Computed values

We ran one-shot HSE06 on r²SCAN+rVV10 orbitals and geometries on an isolated slab with 5 metal-atom layers built from bulk ferroelectric Pca21 ZrO2 in the (111) orientation (polar axis c, 1×2 cell, with 1 × (OH⁻ added on the positive face and H⁺ added on the negative face) per 92 Å² cell) (remark: this method missed its lab check; sensitive to the arrangement of H; the k-mesh can miss a band edge) and found that its ionization energy from the bulk VBM at the positive polar surface is 7.30 eV and its bulk-based ionization potential (IP) of the negative polar face is 8.04 eV.

We ran HSE06 on r²SCAN+rVV10 geometries on a free-standing (-111) film of 2 cation layers cut from monoclinic (P21/c) HfO2 (with 4 × (O replaced by 2 F) on each face per 44 Å² cell) (remark: not checked against measurements; it may have no barrier to the lower form; only metastable; the k-mesh can miss a band edge) and found that its two-surface average ionization energy (IE) is 11.00 eV, its electron affinity referenced to the mean vacuum level of the two surfaces is 4.30 eV and its calculated electronic band gap (counting any surface states) is 6.70 eV.

We ran r²SCAN+rVV10 on a free-standing (100) film of 4 cation layers cut from monoclinic (P21/c) Hf0.5Zr0.5O2 (Hf and Zr in alternate planes, bare) (remark: the same calculation in HSE06 missed its lab check; the k-mesh can miss a band edge) and found that its ionisation potential from the bulk valence band maximum averaged over the two faces is 7.83 eV.